Computed values

With r2SCAN+rVV10, we obtain for single Al atom on freestanding monolayer 1H-MoTe2 with an O_Te substitutional defect in the upper face (activated state for permeation through the membrane) a deformation energy of the sheet of 2.66 eV.

Calculations on the second transition state in the aqueous cleavage of the Si-Si bond of SiH(OH)2-SiH3 (a cluster model of silicon) by water (3 further explicit waters, in pure water, direct path with no adduct; at this point: 2 H transfers) with B3LYP-D4/C-PCM yield a length of the Si–Si bond to the leaving group of 4.263 Å and an absolute value of the imaginary frequency of 747 cm-1.

Calculations on SiH3(NMe2) adsorbed on Si(111), with one H on each top Si atom (molecular adsorption, coverage 0.87 nm⁻²) with RPA@PBEsol//r2SCAN+rVV10 (remark: not checked against measurements) yield an adsorption energy E_ads (negative = exothermic) of -0.22 eV.

With r2SCAN+rVV10//rev-vdW-DF2, we obtain for the reaction C2* → 2 C* on Si-terminated tetragonal WSi2(112) (remark: not checked against measurements; the surface itself rearranges) an energy change of the surface reaction, each species adsorbed on its own of 0.32 eV.

Calculations on an O atom (neighbours Zn at 1.97 Å (which has 4 O), In at 2.05 Å (4 O), In at 2.06 Å (5 O); 2.92 Å from the defect) at an O vacancy holding one H (charge 0; as H on metal; the missing O was bonded to 2 In and 1 Zn; nearest metals Zn at 1.8 Å, In at 2.1 Å, In at 2.3 Å, In at 3.4 Å and Zn at 3.4 Å) in amorphous oxide with a metal composition of In:Ga:Zn = 2:1:3 with HSE06 on r2SCAN geometries (remark: not checked against measurements; a learned potential made the glass; it may ionize in a larger cell; this form is never the stable one in HSE06) yield an A_iso(¹⁷O) of -34.9 MHz, a principal ¹⁷O hyperfine coupling constant of smallest magnitude of -22.0 MHz, an intermediate-magnitude principal value of the ¹⁷O hyperfine tensor of -22.7 MHz and a largest-magnitude ¹⁷O A-tensor principal component of -59.9 MHz.

Calculations on the reaction SiH3* → SiH* + H2(g) (elimination from an adsorbed fragment; the group's H leaves with one of its own H atoms) at two bonded surface atoms (Ge-SiH3 and Ge-H) on otherwise H-terminated Ge(110) (1.36 nm² slab cell) with rev-vdW-DF2//r2SCAN+rVV10 (remark: not checked against measurements) yield a ΔE_rxn (separated products) of 1.60 eV, a ΔE_r to the adsorbed product state, prior to desorption of 1.55 eV and an energy of desorption of the gaseous product of 0.05 eV.

Calculations on the twin boundary on (50-52) in WC-type MoP with RPBE (remark: not checked against measurements; a lower structure may exist; the cut leaves faces that lie above the crystal's plain ones; may depend on the cell's size) yield a work of separation per unit area of 2.79 J m⁻².

With harmonic transition-state theory on rev-vdW-DF2, we obtain for the reaction NiCl* → Ni* + Cl* on Al/Ni-terminated NiAl(110) (remark: this method missed its lab check on barriers) a log10 of the forward rate constant in s⁻¹ at 200 °C of 8.0, a log10 of the forward rate constant in s⁻¹ at 300 °C of 8.8, a log10 of the forward rate constant in s⁻¹ at 400 °C of 9.4 and a log10 of the backward rate constant in site⁻¹ s⁻¹ at 300 °C and unit coverages of 12.2.

With ωB97X-D3(BJ), we obtain for gaseous MoOFCl (name: chlorofluorooxomolybdenum) a Hirshfeld spin on F of 0.07 and a Hirshfeld spin on Cl of 0.11.

Calculations on the gas-phase reaction Rh(hfac)(C2H4)2 → Rh(hfac)(C2H4) + C2H4 (hfac: hexafluoroacetylacetonato) with CCSD(T)//PBE0-D3(BJ) (remark: not checked against measurements) yield a DH_298 (bond dissociation enthalpy) of 188.1 kJ mol⁻¹.

With r2SCAN+rVV10, we obtain for the etch step (*Ge)(*GeH)(*Si)SiH + HF(g) → (*Ge)(*GeH)(*Si)SiF + H2(g) (HF replacing H) on Si0.5Ge0.5(100)-2×1 capped with one H per dimer atom (four-coordinate silicon site, initial bond distances 1.49 Å to hydrogen, 2.36 Å to silicon, 2.40 and 2.45 Å to germanium, 1.22 nm² cell) (remark: one random arrangement of the alloy) a product-state length of the new Si-F bond of 1.61 Å.

With DFT (LDA), we obtain for polar orthorhombic (space group No. 29) HfO2 with Sc on 6.25% of cation sites, compensating V_O on 1.56% and uncompensated V_O on 3.12% of O sites (fully relaxed (zero stress), one Hf30Sc2O61 SQS realization, single ferroelectric domain, Voigt axes 1 ∥ long lattice vector and 3 ∥ P counted from fluorite) (remark: not checked against measurements) an elastic modulus C44 of 87 GPa, an elastic modulus C55 of 92 GPa and an elastic modulus C66 of 127 GPa.